HSE06 hybrid DFT run on Co1 Mo1 Ni2, (001) slab, ~8 Å slab cut parallel to {0001} of the hexagonal parent structure, with Ir occupying the outermost Co sites finished: work function = 5.30 eV
r2SCAN meta-GGA run on HfIn2, (010) film, about 14 Å thick finished: work function = 3.91 eV
vdW-DF2 run on Al1 Mg2 Pd5 in Pbam, (100) facet, 13.5-Å-thick slab finished: work function = 4.47 eV
DFT (PBEsol) run on Mn1 Sb1 Ti1 in Pnma, (010) facet, 7.6-Å-thick slab (remark: doubtful) finished: work function = 4.22 eV
DFT (PBEsol) run on TiB in Cmcm, (100) surface, 4.9 Å film finished: work function = 3.92 eV
r2SCAN meta-GGA run on B1 Ni1 in Pnma, (110) facet, 7.8-Å-thick slab finished: work function = 5.29 eV
HSE06 hybrid DFT run on Fe1 Ir2 in C2/m, (100) facet, 9.3-Å-thick slab (remark: not the ground state; doubtful) finished: work function = 4.76 eV
r2SCAN+D3(BJ)-ATM run on Cu2 S5 Sb2, Cd substitutional on Sb (CdSb) in a sheet, 1 of 8 replaced (remark: doubtful) finished: work function = 5.98 eV
BEEF-vdW run on Ge2 Ir1 La1, (001) slab, around 9 angstroms thick, outermost iridium swapped out for copper finished: work function = 4.00 eV
DFT (PBEsol) run on Ca1 Ir1 Mg2 in Cmcm, (110) facet, 11.7-Å-thick slab finished: work function = 3.59 eV
r2SCAN meta-GGA run on C1 N2 Sc6 in C2/m, (100) facet, 6.9-Å-thick slab finished: work function = 2.66 eV
HSEsol run on In2 Ir1 in I4/mcm, (101) facet, 12.8-Å-thick slab finished: work function = 4.52 eV